First-principles data

| compound | symmetry | system | experiment | functional | remark | result |
|---|---|---|---|---|---|---|
| WZrSiGe | #25 | - | - | DFT-HSE06 | - | mean density of states in a window of roughly ±0.2 eV centred on E$_{F}$ 0.332 states/eV per atom |
| PtMn | Pm-3m | - | PtMn (P4/mmm): ordered moment = 4.3 μB (for Mn, atomically ordered) | DFT-r2SCAN | not the ground state | mean density of states in a window of roughly ±0.2 eV centred on E$_{F}$ 0.443 states/eV per atom; average v$_{F}$ 7.418 10⁵ m/s; spin polarization P close to the Fermi level -31.72 %; maximum atom-resolved spin moment 4.183 Bohr magnetons |
| ScZr2MgN | P4/mmm | - | - | MGGAC | - | mean density of states in a window of roughly ±0.2 eV centred on E$_{F}$ 0.431 states/eV per atom |
| Ti$_{2}$PtPdGa$_{2}$ | #187 | at 4 gigapascals | - | DFT-HSE06 | - | mean density of states in a window of roughly ±0.2 eV centred on E$_{F}$ 0.399 states/eV per atom |
| TaNiGa | I4mm | - | - | optPBE-vdW | - | mean density of states in a window of roughly ±0.2 eV centred on E$_{F}$ 0.539 states/eV per atom; average v$_{F}$ 4.595 10⁵ m/s; directionally averaged bare plasma frequency 4.828 eV; intraband plasma energy for polarisation parallel to the basal plane 4.758 eV; ħω_p,c 4.964 eV; direction-averaged resistivity scaling figure of merit (ρ$_{0λ}$) 10.95 10⁻¹⁶ Ω m² |
| La$_{3}$In$_{2}$Ga | #164 | under uniaxial strain of +1.5% in the [11-20] direction | - | r²SCAN+D3(BJ) | - | mean density of states in a window of roughly ±0.2 eV centred on E$_{F}$ 0.492 states/eV per atom; elastic strain energy 1.210 meV/atom; uniaxial normal stress (compression negative) 0.906 GPa |
| Sr$_{2}$PtPd$_{3}$ | #166 | biaxially strained by +1.6% in the (10-10) plane, cell otherwise fixed | - | DFT-PBEsol | - | mean density of states in a window of roughly ±0.2 eV centred on E$_{F}$ 0.563 states/eV per atom; elastic strain energy 7.314 meV/atom; average in-plane stress (σ$_{xx}$ + σ$_{yy}$)/2 (tensile > 0) 3.572 GPa |
| Pt$_{2}$B | #194 | ε$_{biax}$ = +2.25% in the (0001) plane | - | r²SCAN+SOC | - | mean density of states in a window of roughly ±0.2 eV centred on E$_{F}$ 0.517 states/eV per atom; average in-plane stress (σ$_{xx}$ + σ$_{yy}$)/2 (tensile > 0) 6.750 GPa |
| Co$_{2}$NiAl$_{3}$ | #123 | - | - | DFT (LDA) | - | mean density of states in a window of roughly ±0.2 eV centred on E$_{F}$ 0.561 states/eV per atom |
| Sc$_{3}$Ru$_{2}$Tl | #123 | - | - | DFT-PBEsol | - | mean density of states in a window of roughly ±0.2 eV centred on E$_{F}$ 0.463 states/eV per atom; Hill-averaged shear modulus G$_{H}$ 49.58 GPa; E$_{VRH}$ 129.7 GPa; elastic stiffness constant C$_{11}$ 218.1 GPa; elastic stiffness constant C$_{12}$ 71.72 GPa; elastic stiffness constant C$_{13}$ 86.62 GPa |
| Hf$_{2}$SiO | #194 | biaxially strained by +1.5% in the (0001) plane, cell otherwise fixed | - | r²SCAN+SOC | - | mean density of states in a window of roughly ±0.2 eV centred on E$_{F}$ 0.290 states/eV per atom; elastic strain energy 7.425 meV/atom; average in-plane stress (σ$_{xx}$ + σ$_{yy}$)/2 (tensile > 0) 5.278 GPa |
| IrPdSi2 | Pmn21 | - | - | SCAN | - | mean density of states in a window of roughly ±0.2 eV centred on E$_{F}$ 0.160 states/eV per atom |
| CuAl$_{5}$ | #10 | lattice parameters set to AgAl$_{5}$ values | - | DFT (LDA) | - | mean density of states in a window of roughly ±0.2 eV centred on E$_{F}$ 0.390 states/eV per atom |
| HfTaWMo | #6 | - | - | HSE12s | - | mean density of states in a window of roughly ±0.2 eV centred on E$_{F}$ 0.795 states/eV per atom; average v$_{F}$ 4.655 10⁵ m/s |
| MnGaSi | #139 | biaxially strained by +2% in the (001) plane, cell otherwise fixed | - | DFT-HSE06 | - | mean density of states in a window of roughly ±0.2 eV centred on E$_{F}$ 0.202 states/eV per atom; elastic strain energy 12.29 meV/atom; average in-plane stress (σ$_{xx}$ + σ$_{yy}$)/2 (tensile > 0) 7.132 GPa |
| beta-AuSe | C2/m | - | - | optB88-vdW | - | mean density of states in a window of roughly ±0.2 eV centred on E$_{F}$ 0.134 states/eV per atom |
| rock-salt ScSe | Fm-3m | +2% biaxial strain in the (001) plane, other dimensions held | - | DFT-HSE06 | - | mean density of states in a window of roughly ±0.2 eV centred on E$_{F}$ 0.507 states/eV per atom; average v$_{F}$ 7.986 10⁵ m/s; elastic strain energy 11.65 meV/atom; average in-plane stress (σ$_{xx}$ + σ$_{yy}$)/2 (tensile > 0) 4.271 GPa |
| TiMoN$_{2}$ | #141 | lattice parameters set to TiNbN$_{2}$ values | - | r²SCAN+rVV10 | - | mean density of states in a window of roughly ±0.2 eV centred on E$_{F}$ 0.625 states/eV per atom |
| MnOsAl | #129 | under uniaxial strain of -2% in the [100] direction | - | DFT-r2SCAN | - | mean density of states in a window of roughly ±0.2 eV centred on E$_{F}$ 0.786 states/eV per atom; elastic strain energy 4.606 meV/atom; uniaxial normal stress (compression negative) -6.300 GPa |
| MoSSe | #11 | lattice parameters set to ZrSSe values | - | rVV10 | - | mean density of states in a window of roughly ±0.2 eV centred on E$_{F}$ 0.754 states/eV per atom |
| V$_{2}$Pd | #129 | at 6 gigapascals | - | DFT-HSE06 | - | mean density of states in a window of roughly ±0.2 eV centred on E$_{F}$ 0.597 states/eV per atom |
| TiV$_{2}$RuN$_{4}$ | #164 | - | - | rev-vdW-DF2 | - | mean density of states in a window of roughly ±0.2 eV centred on E$_{F}$ 0.470 states/eV per atom |
| MgSn$_{8}$ | #139 | - | - | N12 | - | mean density of states in a window of roughly ±0.2 eV centred on E$_{F}$ 0.517 states/eV per atom |
| CV$_{2}$ | #164 | - | - | DFT (LDA) | - | mean density of states in a window of roughly ±0.2 eV centred on E$_{F}$ 0.566 states/eV per atom |
| MgCuPd$_{2}$ | #123 | - | - | rVV10 | doubtful | mean density of states in a window of roughly ±0.2 eV centred on E$_{F}$ 0.293 states/eV per atom |
| L12 TiPd$_{3}$ | #221 | [111] axis strained by +3%, remaining dimensions unchanged | - | OFR2 | doubtful: the average over energy may be far from the value at the Fermi level itself, and can even change the other way | mean density of states in a window of roughly ±0.2 eV centred on E$_{F}$ 0.537 states/eV per atom; average v$_{F}$ 2.134 10⁵ m/s |
| HfNbN | #65 | - | - | DFT-PBEsol | - | mean density of states in a window of roughly ±0.2 eV centred on E$_{F}$ 0.540 states/eV per atom; directionally averaged bare plasma frequency 4.674 eV; direction-averaged resistivity scaling figure of merit (ρ$_{0λ}$) 11.29 10⁻¹⁶ Ω m² |
| Ti$_{4}$AlSnC$_{2}$ | #187 | - | - | optB88-vdW | - | mean density of states in a window of roughly ±0.2 eV centred on E$_{F}$ 0.370 states/eV per atom |
| Hf2MoAg | P4/mmm | - | - | DFT-PBEsol | - | mean density of states in a window of roughly ±0.2 eV centred on E$_{F}$ 0.801 states/eV per atom; average v$_{F}$ 4.089 10⁵ m/s; Hill-averaged shear modulus G$_{H}$ 48.49 GPa; E$_{VRH}$ 130.6 GPa; elastic stiffness constant C$_{11}$ 221.3 GPa; elastic stiffness constant C$_{12}$ 127.1 GPa |
| WNb$_{2}$Mo$_{3}$ | #123 | - | - | r²SCAN+SOC | - | mean density of states in a window of roughly ±0.2 eV centred on E$_{F}$ 0.483 states/eV per atom |
| MnCo2Sn3 | Cmmm | +2% biaxial strain in the (100) plane, other dimensions held | - | DFT-PBEsol | - | mean density of states in a window of roughly ±0.2 eV centred on E$_{F}$ 0.672 states/eV per atom; spin polarization P close to the Fermi level -15.84 %; maximum atom-resolved spin moment 2.707 Bohr magnetons; elastic strain energy 12.52 meV/atom; average in-plane stress (σ$_{xx}$ + σ$_{yy}$)/2 (tensile > 0) 5.589 GPa |
| PtNiAgAl$_{3}$ | #99 | - | - | DFT-HSE06 | - | mean density of states in a window of roughly ±0.2 eV centred on E$_{F}$ 0.222 states/eV per atom |